First-principles data

1. interstitial O in amorphous In-Ga-Zn oxide (In:Ga:Zn = 1:3:2), mean over 4 sites with 2 Ga + 1 Zn around the defect's anion: hybrid DFT (HSE06) (remark: a learned potential made the glass; not checked against measurements; it may sooner change its charge at some sites; a lower hop is often missed) lowest single-hop barrier (charge -2, the spare oxide ion moves on) 1.28 eV
2. interstitially incorporated N$_{2}$ molecule in amorphous gallium-zinc oxide (Ga:Zn molar ratio of 5:1), mean over sites beside voids: HSE06 (relaxed in HSE06) (remark: a learned potential made the glass; not checked against measurements; a lower hop is often missed; one hop doesn't show how mobile it is) lowest single-hop barrier (charge 0, N2 moves to another place) 1.82 eV
3. an interstitial O2 molecule in amorphous Ga-Zn oxide (Ga:Zn = 1:5), mean over sites beside voids: DD-PBE0 (remark: a learned potential made the glass; not checked against measurements; it may sooner change its charge at most sites; a lower hop is often missed; one hop doesn't show how mobile it is) lowest single-hop barrier (charge 0, O2 moves to another place) 1.75 eV
4. interstitial H in amorphous In2O3 (in cells of 150 atoms), mean over sites: HISS (remark: a learned potential made the glass; not checked against measurements; in r2SCAN it would probably ionise first at most sites; a larger cell would probably lower r2SCAN's barrier at most sites) lowest single-hop barrier (charge -1, H moves among the metals) 0.89 eV
5. F_O defect in a-In-Zn-O (In/Zn = 1/5), averaged over sites: HSE06 (relaxed in HSE06) (remark: a learned potential made the glass; not checked against measurements; a lower hop is often missed; one hop doesn't show how mobile it is; the sites that gave a value needn't be typical) lowest single-hop barrier (charge +1, F moves to another place) 1.61 eV
6. H at an interstitial site in amorphous Ga-Sn oxide (Ga:Sn = 1:1 at. ratio), averaged over sites: DD-PBE0 (remark: a learned potential made the glass; not checked against measurements) lowest single-hop barrier (charge +1, the proton moves to another O) 0.69 eV
7. amorphous InGaZnO$_{4}$ (quenching rate = 3 K/ps) containing one interstitial N$_{2}$ molecule, mean over sites beside voids: DD-PBE0 (remark: a learned potential made the glass; not checked against measurements; a lower hop is often missed; one hop doesn't show how mobile it is) lowest single-hop barrier (charge 0, N2 moves to another place) 1.72 eV
8. interstitial O$_{2}$ molecule in amorphous In-Ga-Zn oxide (In:Ga:Zn = 1:1:2), mean over sites beside voids: DFT (r2SCAN) (remark: a learned potential made the glass; not checked against measurements; it may sooner change its charge at most sites; a lower hop is often missed; one hop doesn't show how mobile it is; the sites that gave a value needn't be typical) lowest single-hop barrier (charge 0, O2 moves to another place) 1.66 eV
9. an interstitial N2 molecule in amorphous In-Zn oxide (In:Zn = 1:1), mean over sites beside voids: DD-PBE0 (remark: a learned potential made the glass; not checked against measurements; a lower hop is often missed; one hop doesn't show how mobile it is) lowest single-hop barrier (charge 0, N2 moves to another place) 1.60 eV
10. interstitial Cl in amorphous In-Ga-Zn oxide (In:Ga:Zn = 4:1:1), mean over sites: HSE06 (relaxed in HSE06) (remark: a learned potential made the glass; not checked against measurements; a lower hop is often missed; one hop doesn't show how mobile it is) lowest single-hop barrier (charge -1, Cl moves to another place) 1.65 eV